Relaxed structures from a DFT study of Hf(HCl)Cp2(NH)Cl adsorbed on Hf/N-terminated HfN(100)

They can include metastable forms and reference structures, such as a clean host or a free molecule. Learned potentials proposed many of the starting structures, and made any amorphous part.

A slab (C10Cl2H12Hf61N61), relaxed in rev-vdW-DF2 with the first 60 atoms held:
146
Lattice="13.205 0 0 -6.2141 11.6514 0 0 0 27.5" pbc="T T F"
N 0.01 0 6
Hf 8.166 0.388 6
N 3.117 0.777 6
Hf 11.273 1.165 6
N 6.224 1.554 6
Hf 1.175 1.942 6
N 9.331 2.33 6
Hf 4.282 2.719 6
N -0.767 3.107 6
Hf 7.389 3.495 6
N 2.34 3.884 6
Hf 10.496 4.272 6
N 5.447 4.661 6
Hf 0.398 5.049 6
N 8.554 5.437 6
Hf 3.505 5.826 6
N -1.544 6.214 6
Hf 6.613 6.603 6
N 1.563 6.991 6
Hf -3.485 7.379 6
N 4.671 7.768 6
Hf -0.378 8.156 6
N 7.778 8.544 6
Hf 2.729 8.933 6
N -2.32 9.321 6
Hf 5.836 9.71 6
N 0.787 10.098 6
Hf -4.262 10.486 6
N 3.894 10.875 6
Hf -1.155 11.263 6
Hf 0.01 0 8.265
N 8.166 0.388 8.265
Hf 3.117 0.777 8.265
N 11.273 1.165 8.265
Hf 6.224 1.554 8.265
N 1.175 1.942 8.265
Hf 9.331 2.33 8.265
N 4.282 2.719 8.265
Hf -0.767 3.107 8.265
N 7.389 3.495 8.265
Hf 2.34 3.884 8.265
N 10.496 4.272 8.265
Hf 5.447 4.661 8.265
N 0.398 5.049 8.265
Hf 8.554 5.437 8.265
N 3.505 5.826 8.265
Hf -1.544 6.214 8.265
N 6.613 6.603 8.265
Hf 1.563 6.991 8.265
N -3.485 7.379 8.265
Hf 4.671 7.768 8.265
N -0.378 8.156 8.265
Hf 7.778 8.544 8.265
N 2.729 8.933 8.265
Hf -2.32 9.321 8.265
N 5.836 9.71 8.265
Hf 0.787 10.098 8.265
N -4.262 10.486 8.265
Hf 3.894 10.875 8.265
N -1.155 11.263 8.265
Hf 8.16 0.392 10.539
Hf 11.271 1.166 10.529
Hf 1.197 1.958 10.547
Hf 4.267 2.715 10.521
Hf 7.386 3.483 10.54
Hf 10.494 4.272 10.534
Hf 0.415 5.039 10.528
Hf 3.49 5.806 10.527
Hf 6.615 6.602 10.527
Hf -3.487 7.377 10.533
Hf -0.376 8.153 10.533
Hf 2.73 8.934 10.529
Hf 5.838 9.71 10.532
Hf -4.259 10.494 10.536
Hf -1.155 11.272 10.519
N 0.016 0.009 10.573
N 3.12 0.782 10.554
N 6.214 1.558 10.587
N 9.33 2.327 10.571
N -0.761 3.107 10.572
N 2.343 3.883 10.601
N 5.442 4.653 10.573
N 8.55 5.433 10.565
N -1.538 6.21 10.575
N 1.565 6.988 10.572
N 4.667 7.757 10.576
N 7.779 8.548 10.564
N -2.318 9.323 10.57
N 0.785 10.099 10.568
N 3.893 10.877 10.566
Hf 3.141 0.744 12.746
Hf 9.325 2.332 12.725
N 4.279 2.729 12.724
Hf -0.777 3.107 12.716
Hf 5.457 4.663 12.708
Hf 8.556 5.437 12.72
Hf -1.553 6.218 12.72
Hf 1.559 7.002 12.718
Hf 4.676 7.778 12.72
Hf 7.78 8.54 12.718
Hf -2.317 9.319 12.722
Hf 0.789 10.097 12.721
Hf 3.894 10.873 12.718
Hf -6.207 11.645 12.717
Hf 6.217 1.522 12.801
N 0.398 5.05 12.829
N 3.512 5.837 12.81
N -1.145 11.244 12.763
N 8.174 0.385 12.862
N 11.277 1.165 12.856
N 1.165 1.946 12.852
N 7.382 3.493 12.869
N 10.496 4.272 12.864
N 6.61 6.601 12.854
N -3.487 7.376 12.865
N -0.379 8.154 12.865
N 2.733 8.931 12.86
N 5.837 9.709 12.859
N -4.266 10.479 12.858
Hf 2.35 3.882 12.98
H 2.986 1.669 14.788
N 2.654 3.993 15.12
C 5.201 1.675 15.331
H 5.508 2.724 15.325
H 2.933 4.963 15.334
C 3.808 1.209 15.397
H 0.666 0.827 15.571
C 6.025 0.596 15.685
C -2.345 11.446 15.679
H -0.135 3.402 15.806
H -3.209 10.787 15.774
H 7.097 0.655 15.874
C -1.007 11.096 15.908
H -0.644 10.101 16.169
C 0.719 1.436 16.474
C 0.293 2.783 16.592
Hf 2.753 2.885 16.774
H 4.779 0.32 17.696
C 1.252 1.027 17.728
C 0.588 3.215 17.915
H 1.679 0.053 17.952
Cl 3.793 4.512 18.177
H 0.402 4.207 18.32
Cl 4.539 1.228 18.647
C 1.16 2.118 18.619
H 1.52 2.141 19.644

A slab (C10Cl2H12Hf61N61), relaxed in rev-vdW-DF2 with the first 60 atoms held:
146
Lattice="13.205 0 0 -6.2141 11.6514 0 0 0 27.5" pbc="T T F"
N 0.01 0 6
Hf 8.166 0.388 6
N 3.117 0.777 6
Hf 11.273 1.165 6
N 6.224 1.554 6
Hf 1.175 1.942 6
N 9.331 2.33 6
Hf 4.282 2.719 6
N -0.767 3.107 6
Hf 7.389 3.495 6
N 2.34 3.884 6
Hf 10.496 4.272 6
N 5.447 4.661 6
Hf 0.398 5.049 6
N 8.554 5.437 6
Hf 3.505 5.826 6
N -1.544 6.214 6
Hf 6.613 6.603 6
N 1.563 6.991 6
Hf -3.485 7.379 6
N 4.671 7.768 6
Hf -0.378 8.156 6
N 7.778 8.544 6
Hf 2.729 8.933 6
N -2.32 9.321 6
Hf 5.836 9.71 6
N 0.787 10.098 6
Hf -4.262 10.486 6
N 3.894 10.875 6
Hf -1.155 11.263 6
Hf 0.01 0 8.265
N 8.166 0.388 8.265
Hf 3.117 0.777 8.265
N 11.273 1.165 8.265
Hf 6.224 1.554 8.265
N 1.175 1.942 8.265
Hf 9.331 2.33 8.265
N 4.282 2.719 8.265
Hf -0.767 3.107 8.265
N 7.389 3.495 8.265
Hf 2.34 3.884 8.265
N 10.496 4.272 8.265
Hf 5.447 4.661 8.265
N 0.398 5.049 8.265
Hf 8.554 5.437 8.265
N 3.505 5.826 8.265
Hf -1.544 6.214 8.265
N 6.613 6.603 8.265
Hf 1.563 6.991 8.265
N -3.485 7.379 8.265
Hf 4.671 7.768 8.265
N -0.378 8.156 8.265
Hf 7.778 8.544 8.265
N 2.729 8.933 8.265
Hf -2.32 9.321 8.265
N 5.836 9.71 8.265
Hf 0.787 10.098 8.265
N -4.262 10.486 8.265
Hf 3.894 10.875 8.265
N -1.155 11.263 8.265
Hf 8.164 0.391 10.528
Hf 11.275 1.165 10.53
Hf 1.176 1.939 10.529
Hf 4.284 2.718 10.531
Hf 7.39 3.495 10.533
Hf 10.501 4.279 10.532
Hf 0.402 5.074 10.534
Hf 3.485 5.838 10.53
Hf 6.611 6.601 10.534
Hf -3.477 7.375 10.518
Hf -0.363 8.137 10.53
Hf 2.717 8.912 10.528
Hf 5.836 9.71 10.531
Hf -4.26 10.487 10.537
Hf -1.158 11.261 10.54
N 0.011 -0.001 10.564
N 3.116 0.776 10.57
N 6.224 1.554 10.561
N 9.335 2.334 10.566
N -0.761 3.116 10.578
N 2.337 3.889 10.579
N 5.439 4.665 10.576
N 8.555 5.438 10.568
N -1.539 6.218 10.569
N 1.562 6.989 10.6
N 4.668 7.767 10.575
N 7.781 8.543 10.566
N -2.313 9.313 10.578
N 0.784 10.089 10.559
N 3.888 10.867 10.569
Hf 3.121 0.772 12.725
Hf 6.222 1.559 12.717
Hf 9.326 2.328 12.717
Hf -0.769 3.095 12.72
Hf 2.344 3.872 12.72
Hf 5.454 4.657 12.722
Hf 8.55 5.44 12.725
Hf 4.682 7.77 12.721
Hf 7.779 8.543 12.716
Hf -2.332 9.313 12.743
Hf 0.789 10.122 12.7
Hf 3.904 10.886 12.711
Hf -6.202 11.646 12.719
N 10.494 4.261 12.843
N 0.394 5.034 12.817
N 3.504 5.825 12.835
Hf -1.583 6.202 12.773
N -3.495 7.383 12.778
N -0.364 8.157 12.759
N 2.731 8.947 12.815
N 8.17 0.388 12.86
N 11.275 1.165 12.858
N 1.175 1.942 12.853
N 4.282 2.721 12.861
N 7.389 3.495 12.867
N 6.61 6.602 12.866
N 5.833 9.71 12.862
N -4.263 10.482 12.867
N -1.153 11.261 12.874
Hf 1.555 7.005 12.993
H -0.751 8.481 14.891
N 1.436 7.024 15.128
H -0.886 5.743 15.283
H 0.154 10.684 15.302
C -1.692 6.483 15.368
H 1.923 6.176 15.466
C -1.499 7.922 15.488
H 2.691 9.704 15.507
C -3.024 6.207 15.75
C -2.768 8.488 15.824
H 9.762 5.21 15.893
C -3.68 7.433 16.026
H -2.976 9.55 15.959
C 0.64 10.283 16.198
H 8.481 7.543 16.32
C 1.972 9.812 16.317
Hf 0.561 7.806 16.745
C 0.018 10.197 17.477
C 2.173 9.427 17.671
H -1.007 10.476 17.709
H -2.616 7.557 17.799
H 3.086 9.006 18.085
Cl 1.405 6.172 18.277
C 0.972 9.688 18.388
Cl -1.67 7.377 18.723
H 0.802 9.475 19.44

A slab (C10Cl2H12Hf61N61), relaxed in rev-vdW-DF2 with the first 60 atoms held:
146
Lattice="13.205 0 0 -6.2141 11.6514 0 0 0 27.5" pbc="T T F"
N 0.01 0 6
Hf 8.166 0.388 6
N 3.117 0.777 6
Hf 11.273 1.165 6
N 6.224 1.554 6
Hf 1.175 1.942 6
N 9.331 2.33 6
Hf 4.282 2.719 6
N -0.767 3.107 6
Hf 7.389 3.495 6
N 2.34 3.884 6
Hf 10.496 4.272 6
N 5.447 4.661 6
Hf 0.398 5.049 6
N 8.554 5.437 6
Hf 3.505 5.826 6
N -1.544 6.214 6
Hf 6.613 6.603 6
N 1.563 6.991 6
Hf -3.485 7.379 6
N 4.671 7.768 6
Hf -0.378 8.156 6
N 7.778 8.544 6
Hf 2.729 8.933 6
N -2.32 9.321 6
Hf 5.836 9.71 6
N 0.787 10.098 6
Hf -4.262 10.486 6
N 3.894 10.875 6
Hf -1.155 11.263 6
Hf 0.01 0 8.265
N 8.166 0.388 8.265
Hf 3.117 0.777 8.265
N 11.273 1.165 8.265
Hf 6.224 1.554 8.265
N 1.175 1.942 8.265
Hf 9.331 2.33 8.265
N 4.282 2.719 8.265
Hf -0.767 3.107 8.265
N 7.389 3.495 8.265
Hf 2.34 3.884 8.265
N 10.496 4.272 8.265
Hf 5.447 4.661 8.265
N 0.398 5.049 8.265
Hf 8.554 5.437 8.265
N 3.505 5.826 8.265
Hf -1.544 6.214 8.265
N 6.613 6.603 8.265
Hf 1.563 6.991 8.265
N -3.485 7.379 8.265
Hf 4.671 7.768 8.265
N -0.378 8.156 8.265
Hf 7.778 8.544 8.265
N 2.729 8.933 8.265
Hf -2.32 9.321 8.265
N 5.836 9.71 8.265
Hf 0.787 10.098 8.265
N -4.262 10.486 8.265
Hf 3.894 10.875 8.265
N -1.155 11.263 8.265
Hf 8.166 0.388 10.531
Hf 11.272 1.163 10.53
Hf 1.181 1.95 10.54
Hf 4.269 2.722 10.537
Hf 7.392 3.493 10.529
Hf 10.497 4.269 10.532
Hf 0.409 5.047 10.518
Hf 3.503 5.841 10.523
Hf 6.593 6.617 10.525
Hf -3.486 7.379 10.531
Hf -0.373 8.153 10.535
Hf 2.743 8.91 10.545
Hf 5.823 9.689 10.527
Hf -4.263 10.487 10.531
Hf -1.157 11.265 10.531
N 3.115 0.778 10.572
N 6.219 1.556 10.568
N 9.333 2.329 10.563
N -0.765 3.108 10.568
N 2.348 3.896 10.587
N 5.443 4.664 10.575
N 8.547 5.442 10.574
N -1.54 6.211 10.57
N 1.566 6.989 10.556
N 4.668 7.763 10.602
N 7.774 8.543 10.572
N -2.319 9.321 10.567
N 0.791 10.092 10.573
N 3.892 10.866 10.567
N -6.208 11.646 10.576
Hf 0.013 0.004 12.72
Hf 3.119 0.777 12.725
Hf 6.227 1.553 12.719
Hf 9.328 2.33 12.719
Hf -0.771 3.104 12.721
Hf 5.452 4.65 12.709
Hf 8.564 5.432 12.719
N 3.518 5.83 12.722
Hf -1.545 6.211 12.721
Hf 1.529 6.964 12.75
Hf 7.79 8.546 12.716
Hf -2.32 9.318 12.72
Hf 0.782 10.102 12.716
Hf 3.889 10.884 12.712
Hf 2.307 3.887 12.809
N 0.379 5.036 12.754
N 6.622 6.596 12.815
N 2.733 8.942 12.846
N 5.835 9.708 12.821
N 8.163 0.385 12.862
N 11.272 1.16 12.862
N 1.17 1.93 12.856
N 4.279 2.725 12.869
N 7.389 3.497 12.858
N 10.497 4.271 12.866
N -3.488 7.378 12.863
N -0.383 8.16 12.861
N -4.265 10.486 12.858
N -1.156 11.265 12.859
Hf 4.667 7.756 12.99
H 2.446 7.095 14.769
N 4.76 7.482 15.129
H 3.499 4.572 15.33
C 2.452 4.88 15.305
C 1.993 6.278 15.398
H 5.741 7.267 15.37
C 1.366 4.054 15.644
H 1.395 9.321 15.601
C 0.57 6.212 15.662
H 3.937 10.261 15.699
H 1.422 2.98 15.824
H -0.088 7.074 15.771
C 0.216 4.872 15.869
H -0.781 4.509 16.122
C 2.049 9.326 16.474
C 3.375 9.823 16.522
Hf 3.625 7.38 16.767
H 1.097 5.302 17.681
C 1.721 8.813 17.76
C 3.88 9.589 17.831
H 0.782 8.342 18.038
Cl 5.258 6.408 18.213
H 4.877 9.838 18.186
Cl 2.012 5.531 18.624
C 2.844 8.985 18.599
H 2.929 8.656 19.632

A slab (C10Cl2H12Hf61N61), relaxed in rev-vdW-DF2 with the first 60 atoms held:
146
Lattice="13.205 0 0 -6.2141 11.6514 0 0 0 27.5" pbc="T T F"
N 0.01 0 6
Hf 8.166 0.388 6
N 3.117 0.777 6
Hf 11.273 1.165 6
N 6.224 1.554 6
Hf 1.175 1.942 6
N 9.331 2.33 6
Hf 4.282 2.719 6
N -0.767 3.107 6
Hf 7.389 3.495 6
N 2.34 3.884 6
Hf 10.496 4.272 6
N 5.447 4.661 6
Hf 0.398 5.049 6
N 8.554 5.437 6
Hf 3.505 5.826 6
N -1.544 6.214 6
Hf 6.613 6.603 6
N 1.563 6.991 6
Hf -3.485 7.379 6
N 4.671 7.768 6
Hf -0.378 8.156 6
N 7.778 8.544 6
Hf 2.729 8.933 6
N -2.32 9.321 6
Hf 5.836 9.71 6
N 0.787 10.098 6
Hf -4.262 10.486 6
N 3.894 10.875 6
Hf -1.155 11.263 6
Hf 0.01 0 8.265
N 8.166 0.388 8.265
Hf 3.117 0.777 8.265
N 11.273 1.165 8.265
Hf 6.224 1.554 8.265
N 1.175 1.942 8.265
Hf 9.331 2.33 8.265
N 4.282 2.719 8.265
Hf -0.767 3.107 8.265
N 7.389 3.495 8.265
Hf 2.34 3.884 8.265
N 10.496 4.272 8.265
Hf 5.447 4.661 8.265
N 0.398 5.049 8.265
Hf 8.554 5.437 8.265
N 3.505 5.826 8.265
Hf -1.544 6.214 8.265
N 6.613 6.603 8.265
Hf 1.563 6.991 8.265
N -3.485 7.379 8.265
Hf 4.671 7.768 8.265
N -0.378 8.156 8.265
Hf 7.778 8.544 8.265
N 2.729 8.933 8.265
Hf -2.32 9.321 8.265
N 5.836 9.71 8.265
Hf 0.787 10.098 8.265
N -4.262 10.486 8.265
Hf 3.894 10.875 8.265
N -1.155 11.263 8.265
Hf 8.159 0.384 10.534
Hf 11.276 1.171 10.527
Hf 1.181 1.96 10.492
Hf 4.275 2.729 10.517
Hf 7.378 3.502 10.538
Hf 10.504 4.271 10.537
Hf 0.406 5.053 10.512
Hf 6.588 6.602 10.525
Hf -3.482 7.379 10.533
Hf -0.372 8.15 10.481
Hf 2.733 8.911 10.511
Hf 5.821 9.685 10.526
Hf -4.263 10.491 10.529
Hf -1.164 11.26 10.535
N 3.119 0.785 10.6
N 6.213 1.55 10.574
N 9.332 2.329 10.563
N -0.759 3.118 10.596
N 2.346 3.901 10.578
N 5.437 4.662 10.591
N 8.551 5.441 10.58
Hf 3.504 5.836 10.624
N -1.538 6.212 10.607
N 1.566 6.983 10.577
N 4.667 7.764 10.59
N 7.774 8.541 10.579
N -2.324 9.321 10.584
N 0.787 10.091 10.608
N 3.89 10.869 10.575
N -6.209 11.648 10.581
N -0.42 8.181 12.627
Hf 0.015 0.009 12.73
Hf 6.236 1.53 12.713
N 1.162 1.914 12.655
Hf 9.331 2.335 12.717
N 0.388 5.043 12.721
Hf 8.571 5.433 12.717
Hf 7.783 8.545 12.716
N 2.732 8.948 12.722
Hf -2.313 9.324 12.747
Hf 3.887 10.895 12.71
Hf 3.081 0.788 12.785
N 4.283 2.714 12.752
Hf -0.752 3.079 12.786
Hf 5.494 4.612 12.81
Hf -1.538 6.245 12.806
N 6.621 6.598 12.799
N 5.833 9.715 12.836
Hf 0.763 10.066 12.8
N 8.165 0.374 12.873
N 11.267 1.161 12.85
N 7.404 3.483 12.85
Hf 2.288 3.829 12.875
N 10.514 4.276 12.882
N 3.486 5.828 12.884
Hf 1.474 7.024 12.873
N -3.496 7.38 12.851
N -4.271 10.48 12.851
N -1.168 11.275 12.859
Hf 4.656 7.806 13.001
Hf 3.244 5.9 15.062
N 4.38 7.572 15.054
C -0.345 6.766 15.223
C 1.091 7.17 15.205
C 1.009 8.655 15.229
C 2.612 2.174 15.339
C 0.523 3.178 15.293
C 1.97 3.501 15.259
C 0.351 1.786 15.449
C -1.161 7.914 15.424
C -0.335 9.062 15.425
H 1.89 9.271 15.423
C 1.631 1.171 15.47
H 3.681 2.042 15.509
H -0.252 3.914 15.508
Cl 5.352 4.389 15.453
H -0.665 5.758 15.491
H 1.826 0.111 15.643
H -0.604 1.282 15.614
H -2.231 7.895 15.637
H -0.665 10.082 15.629
H 4.819 8.025 15.86
H 2.294 4.209 16.102
H 1.679 6.766 16.141
H 4.832 5.257 17.557
Cl 3.763 5.933 17.919
